Computed values

We ran DFT-r2SCAN on the (Te_As + Si_Al) complex in cubic AlAs (C3v-symmetric defect, net charge 0) and found that its average distance between the defect Si and its 3 neighbouring As atoms in a supercell of 64 lattice sites sampled at a single k-point is 2.408 Å and its net spin magnetic moment is 0 Bohr magnetons.